Computed values

| Crystal | Space group | System | Theory | Result |
|---|---|---|---|---|
| HfNbO₄ | I4̄m2 | under 16 GPa pressure | DFT-HSE06 | density of states N(E) averaged over approximately E<sub>F</sub> ± 0.2 eV 0.455 states/eV per atom |
| wurtzite MgSe | P6<sub>3</sub>mc, no. 186 | +1.5% (11-20) biaxial strain | DFT-PBEsol | strain energy 2.367 meV/atom; average in-plane normal stress (+ tensile, − compressive) 0.988 GPa |